First-principles data

[DFT (r2SCAN)] NiAl₇ [Fm3̄m], Si_Al defect (next to 12 Al), 1 in 28: average DOS within approximately ±0.4 eV of the Fermi level = 0.399 states/eV per atom